PBEsol predicts that VRu2 [Immm] has a volume of 13.3 Å^3/atom.
EAM (force field) gives Al₂Ti₅ [C2/m] (P = 6 GPa) (remark: doubtful: it relaxed to a cell whose proportions differ from the given one's by over 8%; without LO-TO splitting) a maximum zone-center phonon frequency (no LO-TO splitting) of 404 cm⁻¹.
r²SCAN+D3(BJ)-ATM gives CsRbNa2TiTe4 [P2] an ε_∞ (isotropic average) of 4.253 and an orientationally averaged refractive index in the long-wavelength limit of 2.062.
MACE-MPA-0 (machine-learned potential) gives CaCuRuSi₂ [I-4m2] a C44 of 63.33 GPa, a Voigt-Reuss-Hill Poisson ratio ν_VRH of 0.297, a longitudinal wave velocity of the polycrystalline aggregate of 5.787 km/s, a speed of sound (shear waves, polycrystal) of 3.108 km/s and a Debye temperature (elastic) of 404.6 K.
HSE06 gives C₃TaVW [R3] a calculated E_gap of 0.00 eV.
TASK predicts that PbSe₄Sr₃ [P4/mmm] has a calculated E_gap of 2.26 eV.
PBEsol predicts that AsIn₅P₃Sb [R3m] has a lowest optical-branch frequency at the BZ center (negative for an imaginary mode) of 27.97 cm⁻¹ and a κ_lat ⊥ c at 300 K of 10.44 W/m-K.
PBEsol predicts that Al₄CaO₈Sr [F-43m] has a C44 of 73.27 GPa, a Voigt-Reuss-Hill Poisson ratio ν_VRH of 0.385, a longitudinal wave velocity of the polycrystalline aggregate of 7.520 km/s, a speed of sound (shear waves, polycrystal) of 3.252 km/s and a Debye temperature (elastic) of 489.1 K.